Simulation summary

| Compound | Symmetry | Case | Theory | Result |
|---|---|---|---|---|
| orthorhombic WMo | Cmmm | -0.8% axial strain in the [001] direction | LDA (VWN) | DOS within ~0.2 eV of EF 0.560 states/eV per atom; average Fermi velocity 7.605 10⁵ m/s |
| trigonal Ta₂V₂CN₃ | P3m1 | lattice parameters set to Ta₂Nb₂CN₃ values | SCAN | DOS within ~0.2 eV of EF 0.422 states/eV per atom |
| AuCuSn2 | Pnnm | +2% uniaxial strain along [010] | r2SCAN meta-GGA | DOS within ~0.2 eV of EF 0.312 states/eV per atom |
| orthorhombic Si₂CSn | Pmm2 | - | revTPSS | DOS within ~0.2 eV of EF 0.243 states/eV per atom; average Fermi velocity 8.560 10⁵ m/s |